Simulation summary

crystal & case & theory & remark & (+/-) CTL below the CBM [eV] \\
\hline
N on O's site in amorphous In-Ga oxide (In:Ga = 1:2) & at an O site originally bonded to Ga at 1.83 Å, In at 2.06 Å, In at 2.15 Å & HSE06 (relaxed in HSE06) & a learned potential made the glass; not checked against measurements, and a related check on crystals missed; the RPA puts such levels lower in energy; one site in one model & 0.98 \\